Computed values

formula; system; functional; remark; net per-cycle Si growth at 400 °C [atoms/nm²]; net per-cycle Ti growth at 400 °C [atoms/nm²]
thermal ALD of TiSi2 on Si/Ti-terminated C54-TiSi2(131) (axes a < b < c) from TiI4, then SiH3N(CH3)2; doses: 10 Pa for 2 s then 100 Pa for 10 s, with 5 s purges; a mean-field microkinetic model on RPBE//rev-vdW-DF2 (worse than guessing on published processes); "this model missed its lab check; saturation is unsure, as dense layers rebuild the surface; etching; that may be false, as this functional puts deposition too far uphill; etching may be this functional's error"; -7.6; -3.8